DFT-LDA predicts that Pt2NiCuAl2 (R3m, #160) has a N(E) within ~0.2 eV of E_F of 0.501 states/eV per atom.
DFT-LDA gives Zn3AsCl3 (Pm, #6) a harmonic mean of the directional hole effective masses of 0.278 m_e.
rMS-RPBEl gives Sr2Au3Si (Pmm2, #25) a V/N of 25.5 Å^3/atom.
hybrid DFT (HSE06) predicts that Ta7W (Cmmm, #65) has a bulk elastic modulus of 214 GPa.